{"compound": "clean NiSi(010) slab (Miller indices referred to the Pnma cell with b shortest)", "system": "surface Ni atom (bonded to 4 Si, and to C of the adsorbate; level with the adsorbate-free surface's top heavy atom) beside reacted CF2 (split into CF (on Ni and Si) and F (on Si)), coverage 0.89 per nm²", "method": "RPBE ΔSCF on r2SCAN+rVV10 geometries", "remark": "its lab check passed, but had no case like this; the thin slab distorts; the surface is metastable, as it has a lower form; other products may be lower", "Ni 2p3/2 BE shift from the substrate signal [eV]": -0.69}